Calculated properties

Task: estimate the SCAN result for LiTaO2 (P63/mmc, no. 194).
Answer: ρ 9.73 g cm⁻³

Task: estimate the DFT-HSE06 result for CsTb2Ag3Se5 (Cmcm, no. 63) (remark: 4f levels left out).
Answer: computed lowest direct bandgap 2.06 eV and computed band gap with SOC 2.00 eV